Simulation summary

ZrRu2Si2 (space group I4/mmm), neutral Ru vacancy, 25-atom cell, from the pure elements
functional: MACE-MPA-0 (machine-learned potential)
defect formation energy: 2.2 eV

Nb3W2Mo (space group P4mm), neutral Mo-on-Nb antisite (next to 4 Mo and 4 W), 24-atom cell, from the pure elements
functional: DFT (r2SCAN)
defect formation energy: 0.1 eV

tetragonal Mg2Pt4AlSi3 (space group P-4m2), neutral missing Pt atom (site 1 of 3), relative to the pure elements, supercell of 40 atoms
functional: DFT (r2SCAN)
defect formation energy: 1.8 eV

tetragonal Ca3Mg4La (space group P4/mmm), neutral Ca self-interstitial, relative to the pure elements, supercell of 32 atoms
functional: hybrid DFT (HSE06)
remark: doubtful: it includes the strain energy of another functional's geometry
defect formation energy: 2.3 eV